{"formula": "clean (010) surface of β-Ga2O3", "case": "surface Ga atom (bonded to 3 O, and to N of the adsorbate; 0.3 Å below the adsorbate-free surface's top heavy atom) beside reacted SiH(NMe2)3 (split into C4H12N2Si (on Ga and O), H (on Ga) and C2H6N (on Ga)), adsorbate coverage of 0.73 per nm²", "xc": "HSE06 ΔSCF on r2SCAN+rVV10 geometries", "remark": "its lab check passed, but had no case like this; the surface is metastable, as it has a lower form; its calibration, in a metal, may not carry over; other products may be lower", "Ga 2p3/2 binding energy (referenced to the vacuum level of the adsorbate-free surface, calibrated to one measured line) [eV]": 1123.29}
{"formula": "clean GaN(10-10) surface", "case": "surface Ga atom (bonded to 3 N, and to O of the adsorbate; 0.1 Å below the adsorbate-free surface's top heavy atom) beside reacted AlMe2(OiPr) (split into C4H10AlO (on Ga and N) and CH3 (on Ga)), adsorbate coverage of 1.01 per nm²", "xc": "r2SCAN ΔSCF on r2SCAN+rVV10 geometries", "remark": "its lab check passed, but had no case like this; its calibration, in a metal, may not carry over; other products may be lower", "Ga 2p3/2 binding energy (referenced to the vacuum level of the adsorbate-free surface, calibrated to one measured line) [eV]": 1121.87}